compound	case	method	remark	energy with respect to 0.875 BaTiO$_3$ + 0.125 CaZrO$_3$ in their perovskite phases [meV per formula unit]
perovskite BaTiO$_3$ with 1 Ba replaced by Ca and 1 Ti by Zr in a supercell of 8 formula units	single quasirandom configuration, fully relaxed at zero pressure	HSE06 on r²SCAN+rVV10 geometries	not checked against measurements	36.6